First-principles data

| formula | symmetry | case | theory | remark | result |
|---|---|---|---|---|---|
| Cu(cyclo[CH2CH2CHCHCH2CHCHCH])(hfac) adsorbed on Al/Cu-terminated η2-CuAl(001) (axes b < c < a) | - | hfac: hexafluoroacetylacetonate | rev-vdW-DF2 | this method missed its lab check; close to its periodic image, so may depend on the cell's size | formation energy with Cu(s), CH₄(g), H₂O(g), HF(g) and H₂(g) as reference species 14.58 eV |
| dissociation of adsorbed Ni(PF₃)₄ into adsorbed Ni(PF₃)₃ and PF₃ on the Al-terminated Ni₂Al₃(10-11) surface | - | - | harmonic transition-state theory on r2SCAN+rVV10//rev-vdW-DF2 | the same calculation in rev-vdW-DF2 missed its lab check on barriers; an adsorbate has partly split; only an estimate, as no saddle converged | log10 of the reverse rate coefficient in s⁻¹ per surface site at 300 °C, for unit coverages of the reacting species -15.6 |
| cubic InP | F-43m, no. 216 | Pt_In, total magnetic moment 3 μB for q = 0 and 2 μB for q = -1 | HISS | the spin is unsure | mass-weighted displacement ΔQ between charge states 0 and -1 3.59 amu^½ Å; largest atom displacement on changing charge state, 0/-1 0.15 angstrom |
| Co substituting for Al at the Σ11 (113)[1-10] symmetric tilt grain boundary in L12 Al3Sc | - | 0.9 solute atoms per nm² | PBEsol + Landauer transport | the same calculation in r2SCAN missed its lab check on pure metals' clean boundaries; the solute hardly binds there; the solute's site lies off the boundary plane; what a magnetic solute adds depends strongly on the functional; the functionals differ on the solute's moment; may not be converged; its magnetic state is unsure | spin-up RA product 3.62 fΩ m²; spin-resolved specific resistance (spin down) 3.69 fΩ m² |
| zinc-blende GaAs | F-43m | As on Ga's site next to Cu on Ga's site, in its lowest form at each charge | HSE06 | - | V_rel (q = -1, E_F = VBM) 2.0 Å3; Ω_rel for q = -1 with E_F at the conduction-band minimum -16.8 Å3; dE_f/dε_∥ ((001) biaxial strain, tension positive, charge state -1, E_F = E_VBM) -10 meV/%; strain derivative of the defect formation energy for uniaxial stress along [110] (tensile strain positive), charge state -1, E_F at the VBM, minimum over defect orientations -14 meV/%; upper limit over orientations of the formation energy vs. tensile strain slope, uniaxial stress along [110], charge -1, Fermi energy at the valence band edge 4 meV/% |
| ZrCl₄/Ag(111), clean surface | - | intact molecule, surface coverage 0.87 nm^-2 | r2SCAN+rVV10 | - | shortest bond from adsorbate Zr to surface Ag 2.78 angstrom; shortest bond from adsorbate Cl to surface Ag 2.73 angstrom; largest change in Zr-Cl bond length on adsorption 0.162 angstrom |
| alpha-quartz SiO₂ | - | nearest-neighbor B_Si–Hf_Si pair, charge 0, spin 1/2, about C1 symmetry, nucleus: O with 1 B at 1.48 Å and 1 Hf at 2.03 Å, with the most spin | DD-PBE0 on HSE06 geometries | - | ¹⁷O hyperfine coupling (A_xx + A_yy + A_zz)/3 -71.2 MHz; anisotropic ¹⁷O hyperfine coupling constant b (A∥ = a + 2b) -97.3 MHz; C_Q(¹⁷O) -10.2 MHz; spin-up minus spin-down electron count in the atom's Voronoi cell 0.615 electrons |
| a Si dangling bond (backed by two O and one Si) near the interface of SiO2 on Si(110) | - | 1.4 Å into the amorphous SiO2 from interface 1, total charge -1, reaction: Si-H → H in one of that atom's back bonds | r2SCAN | one path at one site in one model; the bonds that change differ from those named; the same calculation in HSE06 missed its lab check | energy of the transition state relative to the neutral passivated site alone and an electron at the conduction edge of Si 2.86 eV |